Simulation summary

formula  method  remark  E_onset (direct absorption, α = 1/μm) [eV]  computed E_onset − Eg [eV]  E_onset (direct absorption, α = 10/μm) [eV]  α at 589 nm (direct transitions only) [per μm]  η_max of an ideal 0.5 μm thick solar cell (direct transitions only) [%]
matlockite-type neodymium oxide chloride  r2SCAN shifted to the HSE06 gap  4f levels left out  6.70  0.64  6.94  0.00  0.0